{"compound": "trigonal SnGe3C8", "space_group": "P3m1", "method": "DFT (PBEsol)", "bulk modulus B0 [GPa]": 192}
{"compound": "rhombohedral Mg2BaAs2O8", "space_group": "R-3", "method": "DFT (PBEsol)", "bulk modulus B0 [GPa]": 62}
{"compound": "tetragonal Al3Co", "space_group": "P4/mmm", "method": "EAM (force field)", "bulk modulus B0 [GPa]": 87}
{"compound": "monoclinic AgAuS4", "space_group": "P2/c", "method": "DFT (PBEsol)", "bulk modulus B0 [GPa]": 46}
{"compound": "Na2PbCl4", "space_group": "Cmmm", "method": "DFT (PBEsol)", "bulk modulus B0 [GPa]": 14}
{"compound": "monoclinic InNaAs2O7", "space_group": "C2", "method": "DFT (PBEsol)", "bulk modulus B0 [GPa]": 90}
{"compound": "monoclinic TiLa2PbO6", "space_group": "P21/c", "method": "SevenNet-l3i5 (machine-learned potential)", "bulk modulus B0 [GPa]": 105}
{"compound": "Ge2Sn3S7Se3", "space_group": "P3m1", "method": "rVV10", "bulk modulus B0 [GPa]": 37}
{"compound": "orthorhombic FeCaSrBaO5", "space_group": "Imm2", "method": "DFT (PBEsol)", "remark": "doubtful", "bulk modulus B0 [GPa]": 119}
{"compound": "triclinic In3ZnAsS4", "space_group": "P1", "method": "DFT (PBEsol)", "bulk modulus B0 [GPa]": 30}
{"compound": "monoclinic ZnMgRb2STe2", "space_group": "Cm", "method": "DFT (PBEsol)", "bulk modulus B0 [GPa]": 21}
{"compound": "tetragonal LiRbSe", "space_group": "P4/nmm", "system": "fixed KLiSe cell", "method": "DFT-LDA", "bulk modulus B0 [GPa]": 42}
{"compound": "rhombohedral PtMo4", "space_group": "R-3m", "method": "PET-OMat-S (machine-learned potential)", "bulk modulus B0 [GPa]": 239}
{"compound": "monoclinic CdZn3SSe2Te", "space_group": "Cm", "method": "DFT (PBEsol)", "bulk modulus B0 [GPa]": 59}
{"compound": "cubic In2Sc6O", "space_group": "Fm-3m", "method": "DFT (PBEsol)", "bulk modulus B0 [GPa]": 83}
{"compound": "trigonal GaNbN2", "space_group": "P3m1", "method": "DFT (PBEsol)", "bulk modulus B0 [GPa]": 191}
{"compound": "orthorhombic Sc4Sb3S", "space_group": "Cmmm", "method": "HSE06 hybrid DFT", "bulk modulus B0 [GPa]": 77}
{"compound": "BaCaCu4Si4", "space_group": "Cmmm", "method": "HSE06 hybrid DFT", "bulk modulus B0 [GPa]": 83}
{"compound": "orthorhombic Ga4Pt2ZrHf", "space_group": "Amm2", "method": "MACE-MPA-0 (machine-learned potential)", "bulk modulus B0 [GPa]": 151}
{"compound": "tetragonal Hg4SeTe3", "space_group": "P-4m2", "method": "DFT (PBEsol)", "bulk modulus B0 [GPa]": 44}
{"compound": "hexagonal Al4Y3Ge2", "space_group": "P-62m", "method": "DFT (PBEsol)", "bulk modulus B0 [GPa]": 84}
{"compound": "tetragonal RhRuSr2Si2", "space_group": "P-4m2", "method": "PET-MAD-S 1.6 (machine-learned potential)", "bulk modulus B0 [GPa]": 52}
{"compound": "LiNaGa2S4", "space_group": "I-4", "method": "PBE0", "bulk modulus B0 [GPa]": 44}
{"compound": "ZnSiPAs", "space_group": "Cc", "method": "DFT (PBEsol)", "bulk modulus B0 [GPa]": 84}
{"compound": "trigonal Al3In3NP5", "space_group": "P3m1", "method": "DFT (PBEsol)", "bulk modulus B0 [GPa]": 82}
{"compound": "Nb2Ru4Mo3", "space_group": "P-3m1", "method": "DFT (PBEsol)", "bulk modulus B0 [GPa]": 253}
{"compound": "tetragonal Pb4CaSe4S", "space_group": "I4/m", "method": "PET-OMat-S (machine-learned potential)", "bulk modulus B0 [GPa]": 48}
{"compound": "Cs2Ac2SeS3", "space_group": "Pm", "method": "PET-OMat-S (machine-learned potential)", "bulk modulus B0 [GPa]": 31}
{"compound": "orthorhombic GaRuAl", "space_group": "Pmmm", "method": "DFT (PBEsol)", "bulk modulus B0 [GPa]": 144}
{"compound": "MgAg2GeS4", "space_group": "I-42m", "method": "PET-OMAD-S (machine-learned potential)", "bulk modulus B0 [GPa]": 63}
{"compound": "monoclinic ZnCd2MgO4", "space_group": "Pm", "method": "PBE0-1/3", "bulk modulus B0 [GPa]": 124}
{"compound": "LaPdCuGa", "space_group": "R3m", "method": "MACE-MPA-0 (machine-learned potential)", "bulk modulus B0 [GPa]": 67}